| Formula | Space group | Case | Functional | Remark | Result |
|---|---|---|---|---|---|
| AuCrSe4 | P2/m | - | HSE06 | - | optical dielectric constant 12.2; refractive index n 3.50; optical birefringence 0.749; reflectivity below the band gap 0.309; electronic dipole polarizability 25.7 Å³ per formula unit |
| CaAl2Ge2O8 | P-3 | - | r2SCAN | - | specific heat c_v at 298 K 0.611 J/g·K |
| NaCaBe2(BO3)2F | Cc | - | r2SCAN | - | shortest B–O bond length 1.37 Å; shortest Be–O bond length 1.59 Å; shortest Be–F bond length 1.65 Å; shortest Ca–O bond length 2.35 Å; shortest Na–F bond length 2.40 Å |
| kanonaite (MnAlSiO5) | - | - | r²SCAN+U | - | one-dimensional r.m.s. amplitude of vibration of manganese atoms at 0 K 0.038 Å; one-dimensional r.m.s. amplitude of vibration of aluminum atoms at 0 K 0.042 Å; one-dimensional r.m.s. amplitude of vibration of silicon atoms at 0 K 0.039 Å; one-dimensional r.m.s. amplitude of vibration of oxygen atoms at 0 K 0.053 Å |
| BiB2O4(OH) | P31 | - | r2SCAN | - | frequency of the strongest IR mode 1016 cm⁻¹; IR intensity of the most intense mode 1176 km/mol; total IR intensity 9202 km/mol; highest longitudinal-optic (LO) polar mode frequency 3577 cm⁻¹ |
| SrLaON | R3m | at 300 K | r2SCAN | - | frequency at which the normalised accumulated lattice thermal conductivity reaches 50% 74 cm⁻¹; frequency at which the normalised accumulated lattice thermal conductivity reaches 90% 164 cm⁻¹ |
| Cs2NaErF6 double perovskite | - | free carriers (electrons) | HSE06 | - | thermopower S with 1e+18 carriers/cm³ at 300 K -390 μV/K; thermopower S with 1e+19 carriers/cm³ at 300 K -201 μV/K; thermopower S with 1e+20 carriers/cm³ at 300 K -62 μV/K |
| TiCoP | Pnma | valence-band holes | r²SCAN + spin-orbit coupling | The undoped crystal's own electrons and holes change the coefficient by 10 μV/K or more up to 10²¹ per cm³ at 300 K, up to 10²¹ at 600 K and up to 10²¹ at 900 K, and the second set's often at heavier doping and lower temperature too. Those values, of which some even have their sign reversed, hang on the overlap, and on giving electrons and holes the same relaxation time. r2SCAN can close a real gap. HSE06 gives these bands no gap | largest ratio of power factor to scattering time at 300 K 7.6 ×10¹⁰ W/(m K² s); largest ratio of power factor to scattering time at 600 K 3.9 ×10¹⁰ W/(m K² s); largest ratio of power factor to scattering time at 900 K 1.4 ×10¹⁰ W/(m K² s) |
| Y3CuSiS7 | P63 | valence-band holes | HSE06 + spin-orbit coupling | - | thermopower S with 1e+18 carriers/cm³ at 600 K 673 μV/K; thermopower S with 1e+19 carriers/cm³ at 600 K 475 μV/K; thermopower S with 1e+20 carriers/cm³ at 600 K 280 μV/K; thermopower S with 1e+21 carriers/cm³ at 600 K 106 μV/K |
| catangasite | P321 | valence-band holes | HSE06 + spin-orbit coupling | The holes are so heavy that they may hop rather than move in bands, which the calculation assumes | thermopower S with 1e+18 carriers/cm³ at 900 K 878 μV/K; thermopower S with 1e+19 carriers/cm³ at 900 K 679 μV/K; thermopower S with 1e+20 carriers/cm³ at 900 K 481 μV/K; thermopower S with 1e+21 carriers/cm³ at 900 K 282 μV/K |
| Tl2TeI6 | P21/c | - | r²SCAN+rVV10 | - | vibrational Helmholtz free energy at 50 K 8 meV/atom; vibrational Helmholtz free energy at 100 K -5 meV/atom; vibrational Helmholtz free energy at 200 K -47 meV/atom; vibrational Helmholtz free energy at 298 K -101 meV/atom; vibrational Helmholtz free energy at 600 K -313 meV/atom; vibrational Helmholtz free energy at 1000 K -654 meV/atom |
| copper niobate | P-1 | - | r2SCAN | - | average Cu vibrational frequency ω_av 195 cm⁻¹; average Nb vibrational frequency ω_av 260 cm⁻¹; average O vibrational frequency ω_av 447 cm⁻¹ |
| Sr3HfV2O9 | C2 | - | r²SCAN+U | without LO-TO splitting | highest-frequency Γ mode without LO–TO splitting 853 cm⁻¹ |
| manganese tetraboride | Pnnm | - | PBEsol | - | resistivity at 300 K with current parallel to a 29 μΩ cm; resistivity ρ_b at T = 300 K 22 μΩ cm; ρ (I ∥ c) at 300 K 360 μΩ cm |
| Ca3Cu2Zn2As4 | P-3m1 | - | r2SCAN | - | one-dimensional r.m.s. amplitude of vibration of calcium atoms at 0 K 0.052 Å; one-dimensional r.m.s. amplitude of vibration of copper atoms at 0 K 0.047 Å; one-dimensional r.m.s. amplitude of vibration of zinc atoms at 0 K 0.048 Å; one-dimensional r.m.s. amplitude of vibration of arsenic atoms at 0 K 0.042 Å |
| PdV2O6 | C2/c | - | r2SCAN | without LO-TO splitting | highest-frequency Γ mode without LO–TO splitting 964 cm⁻¹ |